Computed values

| Compound | Space group | System | Theory | Result |
|---|---|---|---|---|
| MgCoAs (010) | Pnma | 7.9 Å film | GGA-PBEsol | electron work function 4.27 eV |
| MgY<sub>3</sub>N | Pm-3m | neutral point defect O<sub>i</sub>, 40-atom cell | HSE03 | electronic density of states near the Fermi level (within about 0.4 eV) 0.656 states/eV per atom |